crystal, symmetry, method, V/N [Å^3/atom]
orthorhombic Hf2In3Zr, Cmmm, DFT-r2SCAN, 21.5